Computed values

With GGA-PBEsol, we obtain for Sc2AlN3 (space group P21/m, No. 11) (remark: doubtful) an effective mass of electrons of 0.29 m0.

With PBEsol+D3, we obtain for a sheet of BiSbSe2Te (space group C2/m) (2 layers) an effective mass of electrons of 0.10 m0.

Calculations on Pb6S5Se (space group C2/m, No. 12) with GGA-PBE (remark: doubtful) yield an effective mass of electrons of 0.15 m0.

With GGA-PBEsol, we obtain for Ga2CS (space group R3m, No. 160) an effective mass of electrons of 0.31 m0.

With LDA, we obtain for Mg2ZnHgSTe3 (space group Pmm2, No. 25) an effective mass of electrons of 0.11 m0.

With PBE+D3(BJ), we obtain for W2Mo2Se7Te (space group Pm, No. 6) (remark: doubtful) an effective mass of electrons of 0.57 m0.

Calculations on magnesium orthogermanate (Mg2GeO4) (space group I-42d, No. 122) with r²SCAN yield an effective mass of electrons of 0.37 m0.

With GLLB-SC, we obtain for a sheet of BN (space group Fmm2) (2 layers) an effective mass of electrons of 0.50 m0.

Calculations on lithium sodium carbonate (NaLiCO3) (space group C2/m, No. 12) with r²SCAN yield an effective mass of electrons of 0.68 m0.

With WC, we obtain for GaB2Al3As6 (space group P31m, No. 157) (remark: doubtful) an effective mass of electrons of 0.11 m0.

Calculations on a nanosheet of beta-gallium(II) sulfide (3 ML) with LDA (remark: doubtful) yield an effective mass of electrons of 0.54 m0.

With LDA, we obtain for Al12SbP3As8 (space group Cm) (remark: doubtful) an effective mass of electrons of 0.35 m0.